Computed values

Task: estimate the ωB97M-V//ωB97X-D3(BJ) result for the reaction NbF$_4$Cl(g) + e⁻ → NbF$_3$Cl(g) + F⁻(g) (remark: not checked against measurements).
Answer: thermodynamic threshold energy at 0 K 1.70 eV